SevenNet-l3i5 (machine-learned potential) gives SnCdSeTe (P4mm) a lowest optical phonon at the zone centre (negative if imaginary) of 32.30 cm⁻¹.

PET-OMat-S (machine-learned potential) predicts that MgHg2Zn2Te5 (R3m) has a lowest optical phonon at the zone centre (negative if imaginary) of 18.12 cm⁻¹, a mean lattice thermal conductivity at 300 K of 1.503 W/(m K), a lattice thermal conductivity across the c axis at 300 K of 1.782 W/(m K), a lattice thermal conductivity along the c axis at 300 K of 0.946 W/(m K) and a mean lattice thermal conductivity at 300 K with a single isotope of each element of 1.518 W/(m K).

PET-OMAD-S (machine-learned potential) gives SrPtAs2 (P2/m) a lowest optical phonon at the zone centre (negative if imaginary) of 79.83 cm⁻¹.

PBEsol predicts that SrCa2Al2As4 (C2/m) has a lowest optical phonon at the zone centre (negative if imaginary) of 79.51 cm⁻¹.

LDA predicts that F (P63/m) (at 2 GPa) has a lowest optical phonon at the zone centre (negative if imaginary) of -141.4 cm⁻¹.

HSE06 gives In2C (P63/mmc) a lowest optical phonon at the zone centre (negative if imaginary) of 39.39 cm⁻¹.

PBEsol predicts that CdIn2S4 (I4/m) has a lowest optical phonon at the zone centre (negative if imaginary) of 61.94 cm⁻¹.

SevenNet-0 (machine-learned potential) gives Ba2ZnPb (Fm-3m) a lowest optical phonon at the zone centre (negative if imaginary) of 32.55 cm⁻¹.